DFT results

Co3Al3Si in R-3m | HISS | bulk modulus: 180 GPa
Cd2CrAl3O8 in R-3m | DFT (PBEsol) | largest spin moment on one atom: 2.821 μB
TlLiIrCl6 in P312 | rev-vdW-DF2 | computed band gap: 0.00 eV
YSc3O6 in R-3 | MACE-MPA-0 (machine-learned potential) | shear modulus (Hill average): 71.16 GPa | Young's modulus (Hill average): 180.4 GPa | elastic constant C11: 292.1 GPa | elastic constant C12: 111.5 GPa | elastic constant C13: 56.33 GPa | elastic constant C33: 181.5 GPa